As measured, SiS2 (Ibam) has a formation enthalpy of -250.6 kJ/mol (298 K). We ran MACE-MPA-0 (machine-learned potential) on SiS₂ (silicon disulfide) in C2/c, #15 and found that its heat of formation is -0.44 eV atom⁻¹.
When Zr₈Cr in I4/mmm, #139 is calculated with MACE-MPA-0 (machine-learned potential), the heat of formation is 0.13 eV atom⁻¹.
As measured, Ni3Sb (δ, Pmmn) has a formation enthalpy of -75.3 kJ/mol. When Ni3Sb in P63/mmc is calculated with r2SCAN+rVV10, the heat of formation is -0.10 eV atom⁻¹.
When PrNiSi in P4/nmm, #129 is calculated with PBEsol, the heat of formation is -0.73 eV atom⁻¹.
We ran rVV10 on Pt4ZrSTe9 in Cm and found that its heat of formation is -0.46 eV atom⁻¹.
When CoNi5 in P4/mmm is calculated with r2SCAN, the heat of formation is -0.01 eV atom⁻¹.
We ran HSE06 on Cd2Zn6SeSTe6 in Cm and found that its heat of formation is -0.65 eV atom⁻¹.
We ran PBEsol on BaSbAs₂ in C2/m, #12 and found that its heat of formation is -0.63 eV atom⁻¹.